DFT results

Al1 Ni4 Ti1 in F-43m, cubic / DFT (LDA) / calculated energy band gap: 0.00 eV
Ge1 O4 Si1 in I-4, tetragonal / vdW-DF-cx / calculated energy band gap: 4.83 eV